## barium cobalt nitride BaCoN (Cmcm, no. 63)
DFT-r2SCAN results
formation energy: -0.5 eV per atom

## K-Pd-Au compound K3PdAu5 (P-3m1, no. 164)
DFT-r2SCAN results
formation energy: -0.3 eV per atom

## mercury vanadium oxide HgV2O6 (Pbca, no. 61)
r²SCAN+D4 results
formation energy: -2.1 eV per atom

## Re-Os-Pt compound Re2Os7Pt (P-6m2, no. 187)
DFT-r2SCAN results
formation energy: 0.0 eV per atom